| crystal | theory | remark | thermochemical threshold Eth(0 K) [eV] |
|---|---|---|---|
| gas-phase dissociative ionization e⁻ + SiMe2(NMe2) → SiMe(NMe2) + CH3⁺ + 2 e⁻ | r2SCAN-D4//ωB97X-D3(BJ) | not checked against measurements | 12.26 |
| dissociation of an isolated NbOBr molecule into NbO and Br⁻ upon capture of a free electron | PBE0-D3(BJ)//ωB97X-D3(BJ) | not checked against measurements | 0.55 |
| gas-phase dissociative electron attachment e⁻ + BiMe3 → BiMe2 + CH3⁻ | CCSD(T)//ωB97X-D3(BJ) | not checked against measurements | 2.09 |
| gas-phase dissociative electron attachment e⁻ + SnMeF2 → SnMeF + F⁻ | PBE0-D3(BJ)//ωB97X-D3(BJ) | not checked against measurements | 0.32 |
| gas-phase dissociative ionization e⁻ + SbH2(NMe2) → SbH(NMe2)⁺ + H + 2 e⁻ | CCSD(T)//ωB97X-D3(BJ) | not checked against measurements | 9.30 |
| gas-phase dissociative electron attachment e⁻ + Ge(CH2SiMe3)Cl3 → GeCl3⁻ + CH2SiMe3 | B2GP-PLYP-D3(BJ)//ωB97X-D3(BJ) | not checked against measurements | -0.34 |
| the gas-phase ion-pair formation e⁻ + SiMe2(NiPr2) → SiMe2⁻ + NiPr2⁺ (rearranged) + e⁻ | PBE0-D3(BJ)//ωB97X-D3(BJ) | not checked against measurements | 7.46 |
| gas-phase reaction e + V(O)H3 → VH3⁺ + O + 2e with rearrangement of the fragment ion | B2GP-PLYP-D3(BJ)//ωB97X-D3(BJ) | not checked against measurements | 13.54 |
| gas-phase dissociative ionization e⁻ + MoCp2Cl2 → MoCp2Cl⁺ + Cl + 2 e⁻ | ωB97M-V//ωB97X-D3(BJ) | not checked against measurements; a ground state's spin is unsure | 9.11 |
| gas-phase dissociative electron attachment e⁻ + SiF(OMe) → SiF + OCH3⁻ | ωB97M-V//ωB97X-D3(BJ) | not checked against measurements | 3.53 |
| gas-phase dissociative electron attachment e⁻ + BCl(OtBu) → BCl + OtBu⁻ | B2GP-PLYP-D3(BJ)//ωB97X-D3(BJ) | not checked against measurements | 2.54 |
| dissociative ionization of gaseous SbBr by electron impact to give Sb + Br⁺ + 2 e⁻ | B2GP-PLYP-D3(BJ)//ωB97X-D3(BJ) | not checked against measurements | 14.28 |